Simulation summary

Q: What does r²SCAN molecular dynamics give for one impact of a neutral 25 eV Ar atom on Cl/Si(111) with one Cl atop every surface Si atom (θ = 0°, impact point 0.1 Å from the uppermost Si atom, impact parameter 0.10 Å to an Cl at +2.1 Å and 0.10 Å to an Si at 0 Å relative to the top, T_s = 0 K, depth positive below the highest host atom, negative above) (remark: one trajectory, not a mean)?
A: The kinetic energy of the substrate at t = 1.2 fs is 0.00 eV, the kinetic energy of the substrate at t = 7.1 fs is 0.00 eV, the kinetic energy of the substrate at t = 13 fs is 0.01 eV, the kinetic energy of the substrate at t = 19.3 fs is 0.61 eV, the kinetic energy of the substrate at t = 24.1 fs is 4.54 eV and the kinetic energy of the substrate at t = 39.1 fs is 19.24 eV.

Task: estimate the r²SCAN result for Si_{P} in zinc-blende gallium phosphide (F-43m) (global-minimum configuration found for each charge state) (remark: not checked against measurements).
Answer: acceptor ionization energy (0/-1) 0.05 eV, ∂(ε(0/-1) − E_VBM)/∂P -2 meV/GPa and rate of change with pressure of E_C − E_T for the (0/-1) level -18 meV/GPa
Measurements on GaP (zincblende, F-43m) find a defect level above the valence band of 0.21 eV (for Si, acceptor, P site).

Q: What does HSE06 on r²SCAN geometries give for an In atom (bonded to 5 O; 3.61 Å from the defect) at interstitial H (charge -1; as H on metal; nearest metals Ga at 1.7 Å, In at 1.8 Å, Ga at 2.7 Å, In at 3.1 Å and Ga at 3.3 Å) in a-In-Ga-O (cation ratio In:Ga = 1:1) (remark: such values missed their lab check, which had only other elements; a learned potential made the glass; usually not the lowest form at this charge; includes a lasting rearrangement of the glass)?
A: The indium-115 quadrupolar coupling C_Q is -252 MHz.

Task: estimate the rev-vdW-DF2 result for the band of the Ge-H stretch of GeH bonded to three Ge (one mode per cell) at the reacting site after the step SiH3CH3(g) → SiH2CH3* + H* (at the two atoms of one dimer (bare Ge and bare Ge)) on adsorbate-free Ge(001)-(2x1) (supercell cross-section 2.6 nm²) (remark: the product may have lower forms).
Answer: average length of the bonds undergoing the stretching vibration 1.563 Å

Task: estimate the HSE06-D3(BJ) result for the band of the antisymmetric Al-O stretch of O bonded to three Al and Mo (the higher in wavenumber of 2 such; one mode per cell) at the reacting site after the step MoF6 → MoF5* + F* on bare (0001) surface of α-Al2O3 (supercell cross-section 1.4 nm²) (remark: not checked against measurements; the product may have lower forms).
Answer: infrared band strength per cell for out-of-plane polarisation 1.3 km/mol

Task: estimate the r²SCAN-D4/SMD//B3LYP-D4 result for the aqueous oxidation of the Si-Si bond of SiH3-SiH3 (a cluster model of silicon) by H2O2 (1 further explicit water, etchant at 1 mol/L, one-step oxidation) (remark: this method missed its lab check; the change with temperature is unreliable).
Answer: log10(k_Eyring/s⁻¹) per bond at 80 °C with 1 mol/L etchant -5.2

Q: What does HSE06 on r²SCAN geometries give for an O atom (bonded to 3 Ga; 3.87 Å from the defect) at interstitial H (charge +1; as a hydroxyl; nearest metals Ga at 2.4 Å, Zn at 2.5 Å, Zn at 2.6 Å, Ga at 2.8 Å and Ga at 3.1 Å) in a-Ga-Zn-O (cation ratio Ga:Zn = 2:1) (remark: such values missed their lab check; a learned potential made the glass)?
A: The ¹⁷O quadrupole coupling C_Q (eQV_zz/h) is 6.55 MHz.

Task: estimate the HSE06 on r²SCAN geometries result for an O atom (bonded to 1 In, 1 Ga and 1 Zn; 2.71 Å from the defect) at interstitial H (charge -1; as H on metal; nearest metals Ga at 1.6 Å, Zn at 1.9 Å, Zn at 3.1 Å, In at 3.2 Å and In at 3.3 Å) in amorphous indium gallium zinc oxide with an atomic ratio of In:Ga:Zn = 2:1:3 (remark: such values missed their lab check; a learned potential made the glass; usually not the lowest form at this charge; includes a lasting rearrangement of the glass).
Answer: ¹⁷O quadrupole coupling C_Q (eQV_zz/h) 3.25 MHz

Q: What does rev-vdW-DF2//r²SCAN+rVV10 give for the ligand transfer F* + SiCl4 → Cl* + SiFCl3, which hands Cl to a top Zr atom (originally bonded to 5 F and 3 O; already with 2 Cl in place of as many F) on surface-fluorinated monoclinic ZrO2(-111) (F coverage: 18.0 atoms/nm²) (1.33 nm^2 surface supercell) (remark: r2SCAN+rVV10 missed its lab check on barriers; a higher saddle may lie on the way; a lower path may exist; the saddle may be that of another motion; the starting surface has a lower form; the surface is metastable, as it has a lower form)?
A: The E(TS) − E(adsorbed state) is 1.95 eV, the energy of the transition state relative to the isolated reactants is 1.57 eV, the E_a,rev (from the adsorbed products) is 1.46 eV and the overall activation barrier including product desorption (maximum energy increase from any state to a subsequent one) is 1.95 eV.

Task: estimate the r²SCAN result for BAs (F-43m) (in compression along [111], other stresses relaxed) (remark: on a k-mesh that may miss the band edges).
Answer: calculated bandgap under a compressive strain of 10% 0.00 eV, calculated bandgap under a compressive strain of 12% 0.00 eV, calculated bandgap under a compressive strain of 14% 0.00 eV, calculated bandgap under a compressive strain of 16% 0.00 eV, calculated bandgap under a compressive strain of 18% 0.00 eV and calculated bandgap under a compressive strain of 20% 0.00 eV

Q: What does optB88-vdW//rev-vdW-DF2 give for adsorbed SiH3CH3 on Si-terminated Mo3Si(110) carrying 11.1 pre-adsorbed C per nm² (cell cross-section 1.35 nm^2) (remark: the same calculation in rev-vdW-DF2 missed its lab check on clean surfaces; the surface itself rearranges; the layer rearranges into a lower form than its reference; an adsorbed state may be short-lived; it may split as it lands; the layer has a lower arrangement that the search missed; may include a further rebuilding of the surface)?
A: The ΔE_ads (negative for stable adsorption) is -0.47 eV.

Task: estimate the RPBE//rev-vdW-DF2 result for the reaction Ni(CH2CHCH2)(Cp)* → Ni(CH2CHCH)(Cp)* + H* on Si-terminated NiSi2(111) precovered with 5.2 CH2CHCH2 per nm² (cell cross-section 1.15 nm^2) (remark: the layer has a lower arrangement that the search missed; the surface itself rearranges; counts from the reactant's rearranged layer; the top may be too high, as its layer is in a higher form than the reactant's; the search may have missed a lower arrangement of the layer).
Answer: E_a,app (from the gas-phase reactant) 3.36 eV